Computed values

r2SCAN+U+rVV10 run on orthorhombic tungsten(IV) oxydichloride [Immm] finished: shear modulus = 32 GPa, elastic modulus = 80 GPa